Calculated properties

a-In–Ga–Zn–O with cation ratio In:Ga:Zn = 1:4:1, O atom (neighbours Ga at 1.84 Å (which has 4 O), In at 2.05 Å (5 O), Zn at 2.06 Å (5 O)), defect-free, quenched sample 6, rearranged to a lower form, 1 eV broadening, energy scale calibrated to ZnO's measured peak by r2SCAN with half a core hole (remark: not checked against measurements; a learned potential made the glass) => O K-edge XANES peak height (absolute cross section, peak 1 of 4) 1.02 Mb, cross section at the 2nd of 4 maxima in the O K-edge NEXAFS 0.76 Mb, O K-edge XANES peak cross-section (peak 3 of 4) 0.56 Mb, photoabsorption cross-section σ at O K-edge peak 4 of 4 0.64 Mb
amorphous SiO2 slab with an areal density of 4.1 OH per nm², etch step (*O)3Si(OH) + HF(g) + NH3(g) → (*O)3SiF + H2O(g) + NH3(g) (HF replacing OH, with NH3 as the proton's relay), at a site where one Si atom starts bonded to O at 1.59, O at 1.61, O at 1.64, O at 1.65 Å, 1.45 nm² cell by RPBE//r2SCAN+rVV10 (remark: not checked against measurements; a proton is already shared or passed in the adsorbed state; one patch of a glass that a learned potential made; one site of one small amorphous model; the surface is metastable, as it has a lower form) => initial-state coadsorption energy E_coads for both molecules (negative values indicate binding) -1.20 eV
initially bare α-Al2O3(0001), after replacing 5.1 O per nm² by S, 1.37 nm² cell by RPBE//r2SCAN+rVV10 (remark: a rebuilt layer, which a real surface needn't reach) => ΔE_vac vs. the unmodified surface (referenced to the potential deep in the slab) 2.21 eV
aqueous conversion of [Zr(C4H5NO4)(OH)2(H2O)2] (pentagonal bipyramidal, singlet, ligand bound by 1 amine N and 2 carboxyl O) to [Zr(C4H5NO4)(OH)2(H2O)3] (dodecahedral, singlet, ligand bound by 1 amine N and 2 carboxyl O), balanced by liquid water; ligand, in any protonation state: iminodiacetate by ωB97M-V/SMD//B3LYP-D4 with 12 explicit outer waters and a learned potential's vibrations (remark: not checked against measurements; unsure by about 10 kJ/mol) => standard-state Gibbs free energy change (25 °C) 3.0 kJ/mol
rock salt-type AlN:Be,Sn (8.33% Be, 8.33% Sn, relative to all cations), stress-free, one quasi-random Al40Be4Sn4N48 cell by r2SCAN+rVV10 (remark: this method missed its lab check) => relative energy with respect to the wurtzite phase 367.2 meV per formula unit
a-TiSi2O6, reaction Si-O + NH3 → Si-NH2 + H-O of one molecule with one Si-O bond, mean over 3 typical bonds by r2SCAN on r2SCAN+rVV10 geometries (remark: barely checked against measurements; a learned potential made the glass; probably about 0.2 eV too low, to judge by coupled cluster on molecules; the search is unsure in glasses with a metal; at some sites the attacked bond doesn't fully break; at some sites it includes a lasting rearrangement of the glass) => ETS (vs. free gas + empty glass) 2.02 eV
polar orthorhombic (Pca21) ZrO2 with uncompensated vacancies on 3.12% of the O sites, (001) film at 0% biaxial strain, Zr32O62 cell, uniform polarization reversal with oxygen crossing the cation planes, through Pbcm by r²SCAN (remark: the same calculation in r2SCAN+rVV10 missed its lab check; real films switch at far lower fields) => intrinsic switching field from the maximum slope of the energy path, forward 13.6 MV/cm, intrinsic coercive field from the maximum slope of the switching path, backward 13.5 MV/cm
monoclinic HfO2 (space group P21/c), La on Hf's site next to Y on Hf's site, charge -1, spin 1/2, about C1 symmetry, nucleus: O with 1 O at 2.13 Å, 3 Hf at 2.20 to 2.21 Å and 1 Y at 2.46 Å, 2.13 Å from the atom with the most spin by HSE (remark: this charge is never the stable one) => smallest-magnitude principal value of the ¹⁷O hyperfine tensor -5.76 MHz, ¹⁷O HFC principal value Aii (second largest in magnitude) -6.03 MHz, principal component of A(¹⁷O) with the largest absolute value -195 MHz, core-polarisation term of the isotropic ¹⁷O HFCC 54.0 MHz
silicon vacancy close to the interface between a SiO2 overlayer and 4H-SiC(1-100), 3.7 Å into the 4H-SiC from interface 1, at a site bonded to 4 C by HSE (remark: one site in one model; one charge is only metastable; this method missed its lab check) => position of the -3/-4 charge transition level relative to the valence-band maximum of 4H-SiC 3.31 eV, -3/-4 ionization level below the CBM of 4H-SiC -0.17 eV, ε(-3/-4) − E_VBM, a-SiO2 5.46 eV, energy from the -3/-4 transition level up to the amorphous SiO2 CBM 2.01 eV
zincblende indium monophosphide (space group F-43m), Co(In), in its lowest form at each charge by HSE => elastic dipole P at charge -1, Fermi level at the valence band maximum, with Pij = P δij (positive for expansion of the host) -6.0 eV
the reaction HCOOH* → CHOH* + O* on Rh(211) precovered with 9.4 CO per nm², 1.07 nm² cell by RPBE//rev-vdW-DF2 (remark: not checked against measurements) => energy change of the surface reaction, each species adsorbed on its own 1.53 eV
near-interface germanium interstitial in HfO2/SiO2/strained Si0.75Ge0.25(001) (lattice-matched in plane to Si), 0.3 Å into the Si0.75Ge0.25 from interface 4, the lower (001) face of Si0.75Ge0.25 against SiO2, bonded to 3 Ge + 2 Si at charge +2, bonded to 1 Ge + 1 H + 1 Si at charge -1 by HSE (remark: one site in one model; the defect moves or rebonds away from this site) => total spin magnetic moment (q = 0) 0.00 μ_B, shortest interatomic distance from the Ge atom to a bonded neighbour, Si, charge state 0 2.296 Å, IAO charge of the Ge atom, charge state 0 -0.06 e
a shorted capacitor of polar (Pca21) Hf0.5Zr0.5O2 (001) on Ti-ended TiN(111) and under RuAl(110), 8 cation planes thick, ordered alloy, rock-salt TiN and CsCl-type RuAl strained to fit the film, abrupt single-domain model, polarization counted from cubic fluorite, polarized toward the top interface by RPBE on r2SCAN+rVV10 geometries (remark: the same calculation in HSE06 missed its lab check) => electron SBH at the interface on the tail side of the polarization vector 0.89 eV, n-type Schottky barrier with polarisation pointing towards the interface 1.67 eV, Φp (P pointing away from the interface) 3.29 eV, hole injection barrier at the electrode to which the polarization points 2.51 eV
gaseous CoCp(CO)(SMe2), name: carbonyl(cyclopentadienyl)(dimethyl sulfide)cobalt by ωB97M-V without VV10//ωB97X-D3(BJ) (remark: not checked against measurements; a ground state's spin is unsure) => orientationally averaged static electronic polarizability 21.2 Å³
bare a-InGaZnO4, etch step *GaF + HF(g) → *GaF-F + H (on 1 O), where F is shared with In (HF splitting its H-F bond; once the site has reacted with 1 HF), at a site with one Ga that starts bonded to O at 1.87, O at 1.89, O at 1.90, O at 1.94 and F at 2.20 Å, 1.16 nm² cell by HSE06-D3(BJ)//r2SCAN+rVV10 (remark: one patch of a glass that a learned potential made; the reference surface relaxed to a lower form; the saddle covers only a later part of the step) => calculated thin-slab band gap including surface states at the transition state 3.01 eV
C (space group Fd-3m), Cr on C's site, charge 0, spin 1, about Td symmetry, nucleus: C with 4 C at 1.50 to 1.56 Å, 2.57 Å from the atom with the most spin, mean of 12 alike by HSE => ¹³C Fermi contact term a 13.3 MHz, b(¹³C) (where A∥ = a + 2b) 1.61 MHz, ∫(ρ↑ − ρ↓) dV over the atom's Voronoi cell 0.015 electrons, net s-electron spin within the atom's projector augmented-wave sphere 0.004 electrons, net p-electron spin within the atom's projector augmented-wave sphere 0.009 electrons